First-principles data

Compound	System	Functional	Remark	⁷¹Ga quadrupole coupling constant (C_Q) [MHz]
amorphous oxide of Ga and Zn in the atomic ratio 1:1	Ga atom (bonded to 4 O; 3.57 Å from the defect) at interstitial H (charge -1; as H on metal; nearest metals Ga at 1.5 Å, Zn at 2.8 Å, Zn at 2.9 Å, Ga at 3.1 Å and Ga at 3.2 Å)	LAK on r2SCAN geometries	such values missed their lab check; a learned potential made the glass; usually not the lowest form at this charge	28.1
amorphous In-Ga oxide (In:Ga = 1:5)	Ga atom (bonded to 4 O; 3.29 Å from the defect) at an O vacancy holding one H (charge -1; as H on metal; the missing O was bonded to 1 In and 2 Ga; nearest metals Ga at 1.4 Å, Ga at 1.6 Å, In at 2.4 Å, Ga at 2.8 Å and Ga at 3.4 Å)	LAK on r2SCAN geometries	such values missed their lab check; a learned potential made the glass; metals trap two of the electrons, and in HSE06 such forms are almost never as stable as charge +1	-24.2
amorphous oxide of In and Ga in the atomic ratio 1:1	Ga atom (bonded to 4 O; to 5 O without the defect; 2.36 Å from the defect) at an O vacancy with one H 3.0 Å away (charge +1; as H on metal; the missing O was bonded to 2 In and 2 Ga; the metals nearest to the vacant site are In at 2.2 Å, Ga at 2.4 Å, Ga at 2.4 Å, In at 2.8 Å and Ga at 3.4 Å)	HSE06 on r2SCAN geometries	such values missed their lab check; a learned potential made the glass	-18.5
amorphous-phase Ga2O3	Ga atom (bonded to 5 O; to 6 O without the defect; 2.38 Å from the defect) at interstitial H (charge +1; as a hydroxyl; nearest metals Ga at 2.3 Å, Ga at 2.4 Å, Ga at 2.4 Å, Ga at 2.5 Å and Ga at 2.9 Å)	HSE06 on r2SCAN geometries	such values missed their lab check; a learned potential made the glass	-12.1